Computed values

formula & space group & system & method & remark & result \\
\hline
InGaZnO$_4$ in the amorphous phase & - & In atom (bonded to 5 O; to 6 O without the defect; 2.44 Å from the defect) at an O vacancy holding one H (charge -1; as H on metal; the missing O was bonded to 1 In, 1 Ga and 1 Zn; nearest metals Ga at 1.7 Å, Zn at 1.7 Å, In at 2.4 Å, Ga at 2.6 Å and In at 2.9 Å) & LAK on r2SCAN geometries & such values missed their lab check, which had only other elements; a learned potential made the glass; it may ionize in a larger cell; metals trap two of the electrons, and in HSE06 such forms are almost never as stable as charge +1 & ¹¹⁵In nuclear quadrupole coupling constant (C_Q) 265 MHz \\
SiO$_2$(101) (α-cristobalite, 4.9 single silanols/nm²) & - & band of the bend of OH bonded to Si (mixed with the Si-O stretch of OH bonded to Si; motion of the slab's own bonds; 2 modes per cell) at the reacting site before the step O-H* + HfCl4 → O-HfCl3* + HCl, lateral cell size 1.6 nm² & rev-vdW-DF2 & such values missed their lab check in r2SCAN+rVV10 & intensity-weighted band center in the harmonic approximation 977 1/cm \\
IrAl & Pm$\bar{3}$m & chromium diffusing by the vacancy mechanism, Al-site substitutional–vacancy pair, vacancy also on the Al site & PBEsol on r2SCAN geometries & not checked against measurements; activation energies built on it missed their lab check & migration energy for three-dimensional diffusion 3.47 eV; maximum saddle-point energy of the dopant-moving jumps, with the lowest dopant–vacancy pair as zero 3.47 eV \\
baddeleyite-type HfO$_2$ & - & defect pair of a titanium dopant on a hafnium site and an indium dopant on a hafnium site, charge -1, atom: O with 1 Ti at 1.83 Å, 1 Hf at 2.16 Å and 1 In at 2.17 Å, 1.8 Å from the defect & r2SCAN ΔSCF & such values missed their lab check & oxygen 1s core-electron binding energy minus its value at the same site in the defect-free lattice -0.18 eV; O 1s XPS chemical shift vs. the mean of all oxygen sites in the defect-free crystal -0.43 eV; initial-state contribution to the O 1s core-level shift relative to the same site in the perfect crystal 0.20 eV; core-hole screening component of the oxygen 1s XPS chemical shift vs. the same crystallographic site in the defect-free crystal -0.38 eV \\
GaN & - & defect pair of the fluorine interstitial and a boron dopant on a gallium site, charge 0, spin 1/2, about Cs symmetry, nucleus: F with 1 B at 1.38 Å, part of the defect, 2.0 Å from the atom with the most spin & r2SCAN on HSE06 geometries & in a test radical the isotropic part was over 25% off the all-electron value & ¹⁹F isotropic hfc constant 988 MHz; anisotropic ¹⁹F hyperfine constant b (A∥ = a + 2b) 106 MHz \\
rhombohedral LaAlO3 & R-3c & Ca on La's site next to a vacancy of O, in its lowest form at each charge & HSE06 & rough, as the host's stress is far from linear; the pair may not be bound; not checked against measurements & ΔE^f (q = -1, E$_F$ = E$_v$, hydrostatic, ΔV/V$_0$ = -1.5%) -64 meV; ΔE^f (q = -1, E$_F$ = E$_v$, hydrostatic, ΔV/V$_0$ = +1.5%) 53 meV; formation enthalpy change of the defect in charge state -1 with +2% equibiaxial strain in the (001) plane, Fermi energy at the valence-band edge 14 meV; E$_{form}$(ε = -1%) − E$_{form}$(ε = 0), uniaxial σ ∥ [100], q = -1, E$_F$ = E$_V$, lowest-energy orientation -111 meV; E$_{form}$(ε = +1%) − E$_{form}$(ε = 0), uniaxial σ ∥ [100], q = -1, E$_F$ = E$_V$, lowest-energy orientation -43 meV \\
reactant complex of the protolysis reaction WOCl$_4$ + CH$_3$CH(CH$_3$)OH → WO(CH$_3$CH(CH$_3$)O)Cl$_3$ + HCl in the gas phase & - & spin-zero state & r2SCAN-D4//ωB97X-D3(BJ) & not checked against measurements & enthalpy relative to the separated reactants at 298 K -75.8 kJ mol⁻¹ \\
isolated Mg atom on Cl–Si(111) with one Cl bonded to every outermost Si atom & - & - & transition-state theory on r2SCAN+rVV10 & this method missed its lab check on barriers; the adatom is metastable, as it's lower once it enters or rearranges the surface & single-path hopping rate in the most favorable direction at 25 °C 2.2e+07 s⁻¹; single-path hopping rate in the most favorable direction at 100 °C 2.7e+08 s⁻¹; single-path hopping rate in the most favorable direction at 250 °C 4.7e+09 s⁻¹; single-path hopping rate in the most favorable direction at 400 °C 2.3e+10 s⁻¹ \\
monoclinic ZrO$_2$ & - & iron dopant on a zirconium site, total magnetic moment 5 μB for q = -1 and 4 μB for q = -2 & r2SCAN & such energies were too low in their lab check & vertical luminescence energy for conduction-band electron capture, initial defect charge -1 0.34 eV; E$_{opt}$ (vertical), electron photoionization to the conduction band from charge -2 1.90 eV \\
the aqueous half-reaction [SbF4(OH)2]⁻ + 2 H⁺ + 2 e⁻ ⇌ [SbF4(H2O)]⁻ + H2O & - & - & ωB97M-V/SMD//B3LYP-D4 with no outer waters & this method missed its lab check; the method's mean absolute error on like measurements is 0.49 V & standard half-cell reduction potential versus SHE 0.48 V \\
amorphous gallium zinc oxide with an atomic Ga:Zn ratio of 1:5 & - & O atom (bonded to 4 Zn; 3.29 Å from the defect) at interstitial H (charge +1; as a hydroxyl; nearest metals Zn at 2.6 Å, Zn at 2.6 Å, Zn at 2.7 Å, Zn at 3.1 Å and Ga at 3.4 Å) & HSE06 on r2SCAN geometries & such values missed their lab check; a learned potential made the glass; includes a lasting rearrangement of the glass & C_Q(¹⁷O) 1.19 MHz \\
In$_2$O$_3$ in the amorphous phase & - & O atom (bonded to 3 In; 2.68 Å from the defect) at an O vacancy holding one H (charge +1; as H on metal; the missing O was bonded to 4 In; nearest metals In at 2.3 Å, In at 2.4 Å, In at 2.5 Å, In at 2.6 Å and In at 3.5 Å) & r2SCAN & such values missed their lab check; a learned potential made the glass & C_Q(¹⁷O) 4.27 MHz; asymmetry parameter of the nuclear quadrupole interaction 0.77 \\
hydroxyl-covered (0001) face of alpha-Al$_2$O$_3$ bearing 15.3 bridged OH groups per square nanometre & - & C atom (in C6H16HfN2; bonded to 3 H and N; one of 2 alike) of the adsorbed product of the step O-H* + O-Hf(NEtMe)3* → (O)2Hf(NEtMe)2* + HNEtMe (earlier: Hf(NEtMe)4 binds at O-H and loses NEtMe as HNEtMe), areal coverage of 0.73 per square nanometer & HSE06 ΔSCF on r2SCAN+rVV10 geometries & not checked against measurements; the product may have lower forms & core-level shift of C 1s, referenced to C bonded to 3 H and N in isolated Hf(NEtMe)4, mean of 4 such atoms -1.14 eV \\
amorphous indium zinc oxide with an atomic In:Zn ratio of 1:2 & - & O atom (bonded to 1 In and 3 Zn; 3.43 Å from the defect) at an O vacancy with one H 2.4 Å away (charge -1; as H on metal; the missing O was bonded to 2 In and 2 Zn; the metals nearest to the vacant site are In at 1.8 Å, Zn at 2.2 Å, In at 2.4 Å, Zn at 2.4 Å and Zn at 3.5 Å) & HSE06 on r2SCAN geometries & such values missed their lab check; a learned potential made the glass; it may ionize in a larger cell; metals trap two of the electrons, and in HSE06 such forms are almost never as stable as charge +1 & C_Q(¹⁷O) 1.99 MHz \\
otherwise clean Si(001)-2×1 with rebonded SB steps & - & reaction Cl* + H* → HCl(g) (recombinative desorption) at the two atoms of the upper terrace's last dimer (Si-Cl and Ge-H), 4.73 nm² cell & rev-vdW-DF2//r2SCAN+rVV10 & not checked against measurements; a bare dimer is flat rather than buckled in some state; a structure isn't fully relaxed; other bonds change too; the steps were kept buckled, though a level form with spins is lower in some methods & reaction energy ΔE$_r$ to the isolated products 2.07 eV \\
clean InN(0001) surface with indium adatoms in a (2×2) arrangement & - & neutral Ca atom on In's site, 1.30 nm² slab cell & rev-vdW-DF2//r2SCAN+rVV10 & r2SCAN+rVV10 missed its lab check; includes a rearrangement of the surface; its electronic state is in doubt; the polar slab has an unscreened field; the reference's carrier lies at the surface, so it depends on that one's depth & ΔE$_{seg}$ from layer 5 to an adatom position (negative values favour segregation) 1.16 eV; ΔE$_{seg}$, 5th atomic layer → outermost-layer site bearing an adatom (< 0 if favourable) -0.70 eV; ΔE$_{seg}$, 5th atomic layer → threefold outermost-layer site (< 0 if favourable) -0.79 eV; third-atomic-layer segregation energy referenced to the fifth atomic layer (negative if exothermic) -0.08 eV \\
decomposition of SiCl$_3$OC(CH$_3$)(CHC(CH$_3$)(O))* into SiCl$_2$OC(CH$_3$)(CHC(CH$_3$)(O))* and Cl* on the Sc/Si termination of ScSi(010) (c < a < b axis convention) & - & - & rev-vdW-DF2 & this method missed its lab check; it probably has a faster way to split & transition-state energy relative to the gas-phase reactant -3.27 eV \\
Si$_2$CN$_4$ & Aea2 & bismuth dopant on a silicon site, Δμ$_i$ = 0 for all elements, relative to the elemental phases & HSE06 & not checked against measurements & charge-state -3 formation energy (E$_F$ at the VB maximum) 18.98 eV \\
Pd2Al3 & P-3m1 & free-standing 0.44 nm thick (10-10) film, 4 atomic layers, both faces Al-terminated & RPBE on rescaled r2SCAN geometries & - & N(E$_F$) 0.431 states/(eV atom) \\
Mo$_2$C & Pbcn & potassium dopant on a molybdenum site, chemical-potential range limited by precipitation of the pure elements or by vacancies forming spontaneously, without other compounds as competing phases & optB86b-vdW on r2SCAN geometries & not checked against measurements & heat of solution of bulk potassium at the Mo-rich limit 5.67 eV; heat of solution of bulk potassium at the C-rich limit 5.39 eV \\
amorphous gallium zinc oxide with an atomic Ga:Zn ratio of 5:1 & - & Ga atom (neighbours O at 1.82, 1.84, 1.89 and 1.90 Å; nearest metal Ga at 3.06 Å; 2.35 Å from the defect) at interstitial H (charge +1; as a hydroxyl; nearest metals Ga at 2.4 Å, Ga at 2.5 Å, Ga at 2.7 Å, Ga at 3.1 Å and Ga at 3.4 Å) & r2SCAN & such values missed their lab check; a learned potential made the glass; includes a lasting rearrangement of the glass & ⁷¹Ga quadrupole coupling constant (C_Q) 16.4 MHz; asymmetry parameter of the nuclear quadrupole interaction 0.77 \\
hexagonal La$_2$O$_3$ & - & boron dopant on a lanthanum site & r2SCAN with HSE06 band edges & r2SCAN misplaces the host's 4f levels; the host's gap may be too narrow; the carriers probably lie mostly on the host's atoms & ε(1-/0) − E$_v$ 4.68 eV; E$_c$ − ε(1-/0) 0.60 eV \\
HfZrO$_4$ & Cmmm & copper dopant on a hafnium site & HSE06 & this charge state isn't settled & distance between Cu and its nearest neighbor O in the -3 charge state 2.16 angstrom; off-centre displacement of the Cu atom at charge -3 0.08 angstrom \\
a-InGaZnO (In:Ga:Zn = 3:2:1) & - & Zn atom (neighbours O at 1.85, 1.92 and 1.94 Å; nearest metal Ga at 2.90 Å; 2.46 Å from the defect) at an O vacancy (charge +2; the missing O was bonded to 3 In and 1 Zn; nearest metals In at 2.3 Å, In at 2.3 Å, Zn at 2.5 Å, In at 2.5 Å and Ga at 3.4 Å) & HSE06 on r2SCAN geometries & such values missed their lab check; a learned potential made the glass; includes a lasting rearrangement of the glass & C_Q(⁶⁷Zn) 48.4 MHz; asymmetry parameter of the nuclear quadrupole interaction 0.39 \\
gaseous YHEt2 & - & name: diethylhydridoyttrium & binary-encounter-Bethe (BEB) theory on Hartree-Fock orbitals with an ωB97M-V threshold & not checked against measurements & total ionisation cross section σ$_{ion}$ for 10 eV electrons 0.635 Å²; total ionisation cross section σ$_{ion}$ for 12 eV electrons 1.84 Å² \\
the reaction Ir(cod)(Cp)* → Ir(cyclo[CCH2CH2CHCHCH2CH2CH])(Cp)* + H* on Ir(111) precovered with 1.2 (Cp) per nm² & - & 1.61 nm² cell, cod: 1,5-cyclooctadiene & r2SCAN+rVV10//rev-vdW-DF2 & the same calculation in rev-vdW-DF2 missed its lab check on clean surfaces' barriers; any barrier to entering the layer is left out & transition-state energy relative to the gas-phase reactant -0.71 eV \\
amorphous indium gallium oxide with an atomic In:Ga ratio of 1:5 & - & Ga atom (bonded to 5 O at 1.82 to 2.15 Å), undefected host, quenched structure no. 4 & LAK on r2SCAN geometries & such values missed their lab check; a learned potential made the glass & ⁷¹Ga quadrupole coupling constant (C_Q) -25.6 MHz \\
gaseous Ni(CO)2(OH2) & - & name: aquadicarbonylnickel & binary-encounter-Bethe (BEB) theory on G0W0 levels//ωB97X-D3(BJ) & not checked against measurements & peak value of the total electron ionisation cross-section Q$_{ion}$ 13.9 Å²; electron energy at the ionization cross section maximum 101 eV \\
initially adsorbate-free Al(110) slab with F added at an areal density of 8.9 nm⁻² & - & recoil ejection of AlF from the surface, AlF kicked as a unit along the outward surface normal, shared ligands included, bound by 7 Al-Al and 1 F-Al bonds, Al 4.31 Å below the topmost atom, 0.90 nm² supercell, T = 0 K, one 6.032 eV recoil trajectory & r2SCAN molecular dynamics & - & potential energy change at 592.42 fs 4.32 eV; potential energy change at 621.84 fs 4.25 eV \\
MoN & Pnma & $\mathrm{Pt_{i}}$ migration, setting with b shortest and a longest & optB86b-vdW on r2SCAN geometries & not checked against measurements; the perfect host can distort, which makes this less sure & activation energy for migration in the [010] direction 2.95 eV; migration barrier within the (100) plane 3.28 eV; upper bound on the 3D migration barrier 3.68 eV; solution energy at the highest saddle point, relative to bulk Pt 10.68 eV; true interstitial energy above the ground-state configuration on a host lattice site 1.56 eV; interstitial migration energy E$_m$ along a path that never takes a substitutional site 2.15 eV \\
AlN & - & defect pair of a titanium dopant on an aluminum site and a lithium dopant on an aluminum site, charge 0, spin 1/2, about Cs symmetry, nucleus: N with 4 Al at 1.89 to 1.91 Å, 2.88 Å from the atom with the most spin, mean of 2 alike & HSE06 & - & atomic p spin population ρ$_p$ (PAW sphere) 0.032 electrons \\
Ti3SiC2 & P63/mmc & In on Si's site & r2SCAN & not checked against measurements & heat of solution of indium (references: bulk In and bulk Si) 0.79 eV \\